Q: What does a learned potential give for CoFe3O6 (C2) (pair: Co Fe)?
A: The lowest antisite-pair formation energy from a machine-learning interatomic potential is -0.27 eV and the relative energy of the lowest alternative ordering in a small cell (MLIP) is -19 meV atom⁻¹.

Task: estimate the a learned potential result for NaLiAl2Te4 (I-4) (pair: Li Na).
Answer: lowest antisite-pair formation energy from a machine-learning interatomic potential -0.08 eV and relative energy of the lowest alternative ordering in a small cell (MLIP) -7 meV atom⁻¹

Task: estimate the a learned potential result for Sr$_3$Os$_2$Tc$_2$O$_{12}$ (#5) (pair: Os Tc).
Answer: lowest antisite-pair formation energy from a machine-learning interatomic potential 0.08 eV and relative energy of the lowest alternative ordering in a small cell (MLIP) 2 meV atom⁻¹

Task: estimate the a learned potential result for Mn3NiN (P4/mmm) (pair: Mn Ni).
Answer: lowest antisite-pair formation energy from a machine-learning interatomic potential 0.65 eV and relative energy of the lowest alternative ordering in a small cell (MLIP) 38 meV atom⁻¹

Task: estimate the a learned potential result for Mn2Rh4AlSi (P4/mmm) (pair: Al Si).
Answer: lowest antisite-pair formation energy from a machine-learning interatomic potential 0.00 eV and relative energy of the lowest alternative ordering in a small cell (MLIP) -3 meV atom⁻¹